First-principles data

When delafossite PdCoO₂ [R3̄m] (sheared by +3.6% between the [112̄0] and [11̄00] axes) is calculated with PET-MAD-S 1.6 (machine-learned potential), the strain energy is 4.361 meV atom⁻¹ and the shear stress τ is 3.773 GPa. We ran r²SCAN+D3(BJ) on scheelite yttrium niobate (under uniaxial strain of +1.5% in the [001] direction) and found that its strain energy is 1.650 meV atom⁻¹ and its uniaxial tensile stress (negative in compression) is 2.845 GPa. We ran AM05 on K2NiF4-type Rb₂MgF₄ (under uniaxial strain of +3% in the [100] direction) and found that its strain energy is 2.428 meV atom⁻¹ and its uniaxial tensile stress (negative in compression) is 1.716 GPa. When silica [P2₁/c] (-1.5% equibiaxial strain in (100)) is calculated with MACE-MPA-0 (machine-learned potential) (remark: doubtful: the cells may differ in a second way, such as a distortion that only some of them made, so their differences needn't come from the stated change), the strain energy is 2.382 meV atom⁻¹ and the mean in-plane normal stress in the tension-positive convention is -0.244 GPa. When strontium zinc fluoride (SrZn₂F₆) [P3̄1m] (+2% uniaxial deformation along [11̄00], cell otherwise fixed) is calculated with PBEsol, the strain energy is 1.946 meV atom⁻¹ and the uniaxial tensile stress (negative in compression) is 2.187 GPa. We ran PET-MAD-S 1.6+D3(BJ) (machine-learned potential) on Al₅As₂P₃ [R3m] (+0.75% equibiaxial strain in (0001)) and found that its strain energy is 1.283 meV atom⁻¹ and its mean in-plane normal stress in the tension-positive convention is 1.277 GPa. When Rb₂SeBr₄ [I4/mmm] (+2% biaxial strain in (110), no Poisson relaxation) is calculated with SG4, the strain energy is 1.507 meV atom⁻¹ and the mean in-plane normal stress in the tension-positive convention is 0.344 GPa. When Ga₄B₂As₃Sb₃ [P3m1] (+1.5% equibiaxial strain in (0001)) is calculated with rSCAN (remark: doubtful: the cell isn't fully relaxed), the strain energy is 4.581 meV atom⁻¹ and the mean in-plane normal stress in the tension-positive convention is 2.095 GPa. When PdFeOTe [P4/nmm] (under uniaxial strain of -0.5% in the [110] direction) is calculated with MACE-MPA-0 (machine-learned potential), the strain energy is 0.267 meV atom⁻¹ and the uniaxial tensile stress (negative in compression) is -0.964 GPa. When zinc-blende CdTe [F-43m] (-0.5% uniaxial strain along [111]) is calculated with PBEsol, the strain energy is 0.143 meV atom⁻¹ and the uniaxial tensile stress (negative in compression) is -0.253 GPa. When Bi2WO6 [Aea2] (-2.25% uniaxial strain along [010], other dimensions held) is calculated with r²SCAN+SOC, the strain energy is 2.309 meV atom⁻¹ and the uniaxial tensile stress (negative in compression) is -2.401 GPa. When zinc-blende SiGe [F-43m] (+1.5% uniaxial strain along [110]) is calculated with PBEsol, the strain energy is 2.116 meV atom⁻¹ and the uniaxial tensile stress (negative in compression) is 2.100 GPa. When ω-niobium (+3% uniaxial deformation along [11̄00], cell otherwise fixed) is calculated with EAM (force field), the strain energy is 9.830 meV atom⁻¹ and the uniaxial tensile stress (negative in compression) is 5.552 GPa. We ran PET-OMAD-S (machine-learned potential) on Ruddlesden-Popper strontium orthotitanate (+1.5% biaxial strain in (110), no Poisson relaxation) and found that its strain energy is 5.704 meV atom⁻¹ and its mean in-plane normal stress in the tension-positive convention is 4.364 GPa. We ran r2SCAN on Zr₈AgAuIn₂ intermetallic [C2/m] (+2% equibiaxial strain in (001)) (remark: doubtful) and found that its strain energy is 5.545 meV atom⁻¹. We ran r²SCAN+rVV10 on zirconium molybdate [C2/m] (sheared by +1.12% between the [100] and [010] axes) and found that its strain energy is 0.242 meV atom⁻¹ and its shear stress τ is 0.478 GPa. When α-PbO2-type GeO2 [Pbcn] (+1.5% shear strain between [010] and [100]) is calculated with rigid-ion Morse (force field), the strain energy is 0.793 meV atom⁻¹ and the shear stress τ is 1.819 GPa. When ScGaAl2N4 [Cmmm] (-1.5% uniaxial strain along [100]) is calculated with r2SCAN, the strain energy is 2.800 meV atom⁻¹ and the uniaxial tensile stress (negative in compression) is -6.485 GPa. When Hf₆CNO [P312] (under uniaxial strain of -4.5% in the [11̄00] direction) is calculated with PET-OMAD-S (machine-learned potential), the strain energy is 25.93 meV atom⁻¹ and the uniaxial tensile stress (negative in compression) is -12.31 GPa. When W4Se5Te3 [P3m1] (+1% uniaxial strain along [1-100]) is calculated with rVV10, the strain energy is 1.034 meV atom⁻¹ and the uniaxial tensile stress (negative in compression) is 1.417 GPa. When Ce₂N₂Se [P3̄m1] (-1% equibiaxial strain in (0001)) is calculated with PET-OMat-S (machine-learned potential), the strain energy is 2.467 meV atom⁻¹ and the mean in-plane normal stress in the tension-positive convention is -2.127 GPa. We ran PET-OMAD-S (machine-learned potential) on Cs2NaIrCl6 [Fm-3m] (+0.8% uniaxial strain along [110]) and found that its strain energy is 0.171 meV atom⁻¹ and its uniaxial tensile stress (negative in compression) is 0.249 GPa. When Ruddlesden-Popper barium orthostannate [I4/mmm] (under uniaxial strain of -1% in the [001] direction) is calculated with mBEEF, the strain energy is 0.455 meV atom⁻¹ and the uniaxial tensile stress (negative in compression) is -1.514 GPa. We ran PBEsol on zirconium niobium selenide (ZrNbSe₄) [I4̄m2] (-1.5% uniaxial deformation along [001], cell otherwise fixed) and found that its strain energy is 1.144 meV atom⁻¹ and its uniaxial tensile stress (negative in compression) is -1.149 GPa. When CsLiGeF₆ [P312] (-3% equibiaxial strain in (0001)) is calculated with r²SCAN+rVV10, the strain energy is 5.609 meV atom⁻¹ and the mean in-plane normal stress in the tension-positive convention is -1.947 GPa. When molybdenum diphosphide [C2/m] (-3% equibiaxial strain in (001)) is calculated with r²SCAN+D3(BJ), the strain energy is 32.75 meV atom⁻¹ and the mean in-plane normal stress in the tension-positive convention is -12.85 GPa. When beryllium cadmium zinc sulfide (BeCdZn₂S₄) [R3m] (+1.5% equibiaxial strain in (0001)) is calculated with r2SCAN, the strain energy is 3.710 meV atom⁻¹ and the mean in-plane normal stress in the tension-positive convention is 1.979 GPa. We ran r²SCAN+D4 on HgZn4Se2Te3 [R3m] (+2.4% uniaxial strain along [11-20]) and found that its strain energy is 2.836 meV atom⁻¹ and its uniaxial tensile stress (negative in compression) is 1.381 GPa. We ran EAM (force field) on CoAuCu intermetallic [P3m1] (+1% equibiaxial strain in (112̄0)) and found that its strain energy is 1.734 meV atom⁻¹ and its mean in-plane normal stress in the tension-positive convention is 2.046 GPa. When YAgSeS [P3m1] (-0.5% equibiaxial strain in (0001)) is calculated with CHGNet 0.3.0 (machine-learned potential), the strain energy is 0.148 meV atom⁻¹ and the mean in-plane normal stress in the tension-positive convention is -0.195 GPa. When indium gallium aluminum phosphide (InGaAl₂P₄) [Cm] (-4.5% equibiaxial strain in (001)) is calculated with MS1, the strain energy is 46.24 meV atom⁻¹ and the mean in-plane normal stress in the tension-positive convention is -7.689 GPa. When Sn3GeSe4 [Pm] (-2.25% uniaxial strain along [010]) is calculated with r²SCAN+rVV10, the strain energy is 2.170 meV atom⁻¹ and the uniaxial tensile stress (negative in compression) is -1.174 GPa.